{"formula": "Sc₃ZnC", "sg": "#74", "xc": "r2SCAN", "absorption of a small sphere in water (400 to 700 nm) [μm²/μm³]": 14, "absorption of a small sphere in water (700 to 1350 nm) [μm²/μm³]": 5.2}
{"formula": "Ca₂CoIr", "sg": "#160", "xc": "r2SCAN+rVV10", "elastic constant (C11) [GPa]": 123, "elastic constant (C12) [GPa]": 51.9, "elastic constant (C13) [GPa]": 13.9, "elastic constant (C33) [GPa]": 38.4, "elastic constant (C44) [GPa]": 7.6, "elastic constant (C14) [GPa]": 3.0}
{"formula": "V₃IrPt₂", "sg": "#74", "xc": "r2SCAN", "shear modulus [GPa]": 145, "Young's modulus [GPa]": 361, "Poisson ratio": 0.25, "density [g/cm³]": 14.5, "hydrostatic bulk modulus [GPa]": 237, "universal anisotropy index": 0.86}
{"formula": "SrZrTe₄", "sg": "#63", "xc": "r2SCAN+rVV10", "states at the Fermi level per eV per atom of its element (Sr 4d)": 0.14, "states at the Fermi level per eV per atom of its element (Zr 4d)": 0.10, "states at the Fermi level per eV per atom of its element (Te 5s)": 0.017, "states at the Fermi level per eV per atom of its element (Te 5p)": 0.51}
{"formula": "La3Ag11", "sg": "Immm", "xc": "r2SCAN", "elastic constant (C44) [GPa]": 21.0, "elastic constant (C55) [GPa]": 21.2, "elastic constant (C66) [GPa]": 19.7}
{"formula": "Cr₂NiPd₈", "sg": "#12", "xc": "r2SCAN", "volume [Å³ per atom]": 14.5}
{"formula": "C₉H₁₈ClN", "sg": "#4", "xc": "r2SCAN+rVV10 shifted to the HSE06 gap", "onset of direct absorption at 1 per μm [eV]": 6.75, "computed onset above band gap [eV]": 0.04, "onset of direct absorption at 10 per μm [eV]": 7.04, "direct absorption at 589 nm [per μm]": 0.00, "efficiency of an ideal solar cell 0.5 μm thick by direct absorption [%]": 0.0}
{"formula": "Y₃Pd₄Al₇", "sg": "#12", "xc": "r2SCAN", "colour CIELAB (L*)": 82, "colour CIELAB (a*)": 0.00, "colour CIELAB (b*)": 7, "colour CIELAB (C*)": 7}
{"formula": "La₄Ni₂C₅", "sg": "#25", "xc": "r2SCAN", "interband ε2 (0.5 eV)": 16, "interband ε2 (0.75 eV)": 11, "interband ε2 (1 eV)": 12, "interband ε2 (1.25 eV)": 16, "interband ε2 (1.5 eV)": 21, "interband ε2 (2 eV)": 12}
{"formula": "C₁₈H₁₆CdN₁₄O₂", "sg": "#2", "xc": "r2SCAN+rVV10", "electrons per atom (filled shells, Cd 4d)": 10, "band centre from the valence band top (filled shells, Cd 4d) [eV]": -6.38, "electrons per atom (filled shells, C 2p)": 2.7, "band centre from the valence band top (filled shells, C 2p) [eV]": -4.99, "electrons per atom (filled shells, O 2p)": 5.1, "band centre from the valence band top (filled shells, O 2p) [eV]": -3.98}
{"formula": "Rb₂Cd₂TeO₆", "sg": "#12", "xc": "r2SCAN", "electrons per atom (filled shells, Te 5p)": 1.3, "band centre from the valence band top (filled shells, Te 5p) [eV]": -4.69, "electrons per atom (filled shells, O 2p)": 5.2, "band centre from the valence band top (filled shells, O 2p) [eV]": -2.11}
{"formula": "FeRh6Ga5", "sg": "Cmmm", "xc": "r2SCAN", "plasma frequency [eV]": 2.44, "rms Fermi velocity [×10⁵ m/s]": 3.11, "resistivity times mean free path [×10⁻¹⁶ Ω m²]": 29.3, "lowest plasma frequency [eV]": 1.89, "highest plasma frequency [eV]": 2.91, "resistivity times mean free path along best axis [×10⁻¹⁶ Ω m²]": 23.9}
{"formula": "MoRh₂Ir", "sg": "#40", "xc": "r2SCAN", "interband ε2 (3 eV)": 39, "interband ε2 (5 eV)": 9.4}
{"formula": "HfIrZn", "sg": "#63", "xc": "r2SCAN", "energy of formation [eV per atom]": -0.82}
{"formula": "LaRhIn₄", "sg": "#63", "xc": "r2SCAN", "elastic constant (C44) [GPa]": 28.9, "elastic constant (C55) [GPa]": 52.3, "elastic constant (C66) [GPa]": 33.1}
{"formula": "Cs2Rb2CdP2", "sg": "R-3m", "xc": "r2SCAN+rVV10 shifted to the HSE06 gap", "computed onset above band gap [eV]": 0.86, "onset of direct absorption at 10 per μm [eV]": 2.63, "direct absorption at 589 nm [per μm]": 0.35, "efficiency of an ideal solar cell 0.5 μm thick by direct absorption [%]": 11.7}